First-principles data

Crystal, Space group, System, Theory, Remark, Energy of formation [eV]
Ta3Nb2VC6, "C2/m, #12", "neutral v_Nb, 36-atom cell, from the pure elements", TM, doubtful: it includes the strain energy of another functional's geometry, 4.71
Sr3RhN3, "P63/m, #176", "neutral V_Rh, 28-atom cell, from the pure elements", DFT-PBEsol, -, 3.65
Ti2Ta2CoAl7, "Imm2, #44", "neutral H_i, 24-atom cell, from the pure elements", DFT-r2SCAN, -, 0.20
Y3PdZn3Si2, "P31m, #157", "neutral V_Zn, 27-atom cell, from the pure elements", r2SCAN+D3(BJ), -, 1.75
Ge3Si7C2, P3m1, "neutral C-on-Si antisite (site 1 of 7), 48-atom cell, from the pure elements", DFT-HSE06, doubtful: it includes the strain energy of another functional's geometry, 1.08
Ti3Cu, "Pm-3n, #223", "neutral C_i, 32-atom cell, Ti-rich", SOGGA, doubtful: it includes the strain energy of another functional's geometry, 0.24
double perovskite Cs2NaSbCl6, -, "neutral V_Cs, 30-atom cell, from the pure elements", r2SCAN+D4, doubtful: it includes the strain energy of another functional's geometry, 5.05
NaAg3S2, Fd-3m, "neutral S vacancy, 24-atom cell, from the pure elements", DFT-r2SCAN, -, 2.04
Sr4Sn2Bi5, "P-1, #2", "neutral V_Bi (site 3 of 3), 33-atom cell, from the pure elements", PET-OMat-S (machine-learned potential), doubtful: it relaxed to a cell whose proportions differ from the given one's by over 8%, 0.58
Ba4CaF10, I4/m, "neutral Ca-on-Ba antisite, 30-atom cell, from the pure elements", DFT-r2SCAN, -, 0.30
Nb3W3Mo2, "Immm, #71", "neutral N_i, 32-atom cell, from the pure elements", PET-OMat-S (machine-learned potential), -, -0.14
InSnSe3, "P-1, #2", "neutral Sn_i, 30-atom cell, from the pure elements", PET-OMat-S (machine-learned potential), -, -0.41
In3GaP3As, Amm2, "neutral P vacancy (next to 4 In), 32-atom cell, from the pure elements", DFT-HSE06, doubtful: it includes the strain energy of another functional's geometry, 2.71
CaPt2Zn, "C2/m, #12", "neutral V_Zn (site 1 of 2), 36-atom cell, from the pure elements", DFT-HSE06, doubtful: it includes the strain energy of another functional's geometry, 2.07
Hf3ZrSb2As2, "P3m1, #156", "neutral V_As (next to 3 Hf and 3 Zr), 32-atom cell, from the pure elements", DFT-PBEsol, -, 4.33
Ti3Te5, "P-1, #2", "neutral V_Te (site 3 of 5), 32-atom cell, Te-rich", DFT-PBEsol, -, 3.02